First-principles data

Fm-3m CsF(100) on Fm-3m BaF2(110)
functional: r2SCAN+rVV10 with HSE06 band edges
valence band step from BaF2 to CsF: 1.10 eV
conduction band step from BaF2 to CsF: -0.391 eV

P63/mmc BN(0001) on Pnma TaVO5(100)
functional: r2SCAN+rVV10 with HSE06 band edges
valence band step from TaVO5 to BN: 2.49 eV
conduction band step from TaVO5 to BN: 4.51 eV

monoclinic Y2GeO5(20-1) on top of rhombohedral RbErO2(0001)
functional: r2SCAN+rVV10 with HSE06 band edges
remark: 4f levels left out
valence band step from RbErO2 to Y2GeO5: -4.48 eV
conduction band step from RbErO2 to Y2GeO5: -3.71 eV

rhombohedral Ba3P2O8(0001) on top of orthorhombic SiSe2(100)
functional: r2SCAN+rVV10 with HSE06 band edges
valence band step from SiSe2 to Ba3P2O8: 0.684 eV
conduction band step from SiSe2 to Ba3P2O8: 5.09 eV

orthorhombic PdF4(100) on top of orthorhombic LaGaO3(110)
functional: r2SCAN+rVV10 with HSE06 band edges
valence band step from LaGaO3 to PdF4: -0.630 eV
conduction band step from LaGaO3 to PdF4: -3.18 eV

tetragonal ZnIn2Te4(001) on top of cubic ZnGa2O4(100), fit 2
functional: r2SCAN+rVV10 with HSE06 band edges
valence band step from ZnGa2O4 to ZnIn2Te4: 2.91 eV
conduction band step from ZnGa2O4 to ZnIn2Te4: -0.0659 eV

I4/mcm TlInSe2(110) on Pnma SrY2O4(100)
functional: r2SCAN+rVV10 with HSE06 band edges
valence band step from SrY2O4 to TlInSe2: 1.56 eV
conduction band step from SrY2O4 to TlInSe2: -2.79 eV

orthorhombic ThS2(011) on top of cubic HfO2(110)
functional: r2SCAN+rVV10 with HSE06 band edges
valence band step from HfO2 to ThS2: 2.67 eV
conduction band step from HfO2 to ThS2: -1.12 eV

Immm Li2PdO2(001) on Fd-3m Si(100)
functional: r2SCAN+rVV10 with HSE06 band edges
valence band step from Si to Li2PdO2: -1.75 eV
conduction band step from Si to Li2PdO2: 0.382 eV

rhombohedral CdCN2(01-12) on top of cubic SrO(100)
functional: r2SCAN+rVV10 with HSE06 band edges
valence band step from SrO to CdCN2: 0.125 eV
conduction band step from SrO to CdCN2: -1.05 eV

hexagonal MoSe2(0001) on top of rhombohedral AgScO2(0001)
functional: r2SCAN+rVV10 with HSE06 band edges
valence band step from AgScO2 to MoSe2: -0.365 eV
conduction band step from AgScO2 to MoSe2: -2.49 eV

triclinic Mg2V2O7(001) on top of rhombohedral RbHoS2(11-20)
functional: r2SCAN+rVV10 with HSE06 band edges
remark: 4f levels left out
valence band step from RbHoS2 to Mg2V2O7: -2.44 eV
conduction band step from RbHoS2 to Mg2V2O7: -1.37 eV